r2SCAN gives Ga2Ag2TeS3 [C2, No. 5] a volumetric mass density of 5.10 g/cm3, a decomposition energy ΔEd (compound minus competing phases) of 25 meV/atom and a cohesive energy of 3.35 eV/atom.
r2SCAN gives kappa-phase FeMo4Hf9 a volumetric mass density of 12.45 g/cm3, a decomposition energy ΔEd (compound minus competing phases) of 13 meV/atom, a cohesive energy of 6.12 eV/atom and a Fermi-level density of states of 0.98 per eV per atom.
r2SCAN predicts that Ta4ScC5 [R-3m, No. 166] has a volumetric mass density of 12.15 g/cm3, a decomposition energy ΔEd (compound minus competing phases) of 34 meV/atom, a cohesive energy of 8.12 eV/atom and a Fermi-level density of states of 0.26 per eV per atom.
r2SCAN predicts that InZr3C4 [Pm-3m, No. 221] has a volumetric mass density of 6.83 g/cm3, a decomposition energy ΔEd (compound minus competing phases) of 462 meV/atom, a cohesive energy of 6.53 eV/atom and a Fermi-level density of states of 0.24 per eV per atom.
r²SCAN+rVV10 predicts that skippenite (Bi2TeSe2) [R-3m] has a volumetric mass density of 7.55 g/cm3, a decomposition energy ΔEd (compound minus competing phases) of 41 meV/atom and a cohesive energy of 2.95 eV/atom. In the lab, it shows a density of 7.94 g/cm³ (skippenite, calculated from X-ray cell).
r²SCAN+rVV10 predicts that Cu2B2Se3S [C2, No. 5] has a volumetric mass density of 5.43 g/cm3, a decomposition energy ΔEd (compound minus competing phases) of 33 meV/atom and a cohesive energy of 4.24 eV/atom.
r²SCAN+D4 gives beta-GaS [P63/mmc] a volumetric mass density of 3.91 g/cm3 and a decomposition energy ΔEd (compound minus competing phases) of -92 meV/atom. Experiment gives it a density of 3.86 g/cm³ (298 K).
r2SCAN predicts that Ag8GeS6 [Pna2_1, No. 33] has a volumetric mass density of 6.20 g/cm3, a decomposition energy ΔEd (compound minus competing phases) of -23 meV/atom and a cohesive energy of 3.20 eV/atom. When it is measured, the density is 6.25 g/cm³ (argyrodite, synthetic, tin-free).
optB86b-vdW gives La3Nb2N6 [I4/mmm] a volumetric mass density of 6.87 g/cm3, a decomposition energy ΔEd (compound minus competing phases) of -158 meV/atom and a Fermi-level density of states of 0.19 per eV per atom.
r2SCAN gives Heusler SnFeCo2 a volumetric mass density of 9.17 g/cm3, a decomposition energy ΔEd (compound minus competing phases) of 59 meV/atom, a cohesive energy of 4.40 eV/atom and a Fermi-level density of states of 0.14 per eV per atom.
optB86b-vdW gives NbMoS4 [Pm] a volumetric mass density of 4.78 g/cm3, a decomposition energy ΔEd (compound minus competing phases) of 9 meV/atom and a Fermi-level density of states of 0.45 per eV per atom.
r2SCAN predicts that HgCu2SiSeS3 [Cm, No. 8] has a volumetric mass density of 5.51 g/cm3, a decomposition energy ΔEd (compound minus competing phases) of 30 meV/atom and a cohesive energy of 3.49 eV/atom.
r2SCAN predicts that calcium scandium oxide [Pnma, No. 62] has a volumetric mass density of 3.92 g/cm3, a decomposition energy ΔEd (compound minus competing phases) of -17 meV/atom and a cohesive energy of 6.76 eV/atom. As measured, it has a density of 3.89 g/cm³.
r²SCAN+rVV10 predicts that GaCdSbTe [R3m, No. 160] has a volumetric mass density of 5.72 g/cm3, a decomposition energy ΔEd (compound minus competing phases) of 42 meV/atom and a cohesive energy of 2.73 eV/atom.
r²SCAN+rVV10 predicts that ZrY6O12 [R-3, No. 148] has a volumetric mass density of 5.21 g/cm3 and a cohesive energy of 7.11 eV/atom.
r²SCAN+rVV10 gives InSe [I4/mmm] a volumetric mass density of 6.54 g/cm3, a decomposition energy ΔEd (compound minus competing phases) of 39 meV/atom and a cohesive energy of 3.29 eV/atom. Measurements on InSe (rhombohedral, R3m) find a density of 5.59 g/cm³.
r2SCAN gives YCoGa2 [Cmmm] a volumetric mass density of 6.66 g/cm3, a decomposition energy ΔEd (compound minus competing phases) of 35 meV/atom, a cohesive energy of 4.17 eV/atom and a Fermi-level density of states of 0.47 per eV per atom.
r²SCAN+U predicts that Ba2Mn(OH)6 [P21/c] has a volumetric mass density of 4.35 g/cm3 and a decomposition energy ΔEd (compound minus competing phases) of -20 meV/atom.
r2SCAN gives RhMoSi [Pnma, No. 62] a volumetric mass density of 9.01 g/cm3, a decomposition energy ΔEd (compound minus competing phases) of 43 meV/atom, a cohesive energy of 5.83 eV/atom and a Fermi-level density of states of 0.25 per eV per atom.
r2SCAN gives lacunar spinel Nb4GaS8 a volumetric mass density of 4.59 g/cm3, a decomposition energy ΔEd (compound minus competing phases) of 22 meV/atom, a cohesive energy of 5.21 eV/atom and a Fermi-level density of states of 0.50 per eV per atom.
r2SCAN gives Bi2SrO6 [P-31m, No. 162] a volumetric mass density of 6.91 g/cm3, a decomposition energy ΔEd (compound minus competing phases) of 22 meV/atom and a cohesive energy of 4.06 eV/atom.
optB86b-vdW gives Ge2Te3 [P-31m] a volumetric mass density of 5.97 g/cm3, a decomposition energy ΔEd (compound minus competing phases) of 48 meV/atom and a Fermi-level density of states of 0.43 per eV per atom.
r²SCAN+rVV10 gives GaZnPS [R3m, No. 160] a volumetric mass density of 4.16 g/cm3 and a cohesive energy of 3.55 eV/atom.
r2SCAN predicts that BaPt2Al [Pnma] has a volumetric mass density of 10.57 g/cm3, a decomposition energy ΔEd (compound minus competing phases) of 151 meV/atom, a cohesive energy of 5.09 eV/atom and a Fermi-level density of states of 0.35 per eV per atom.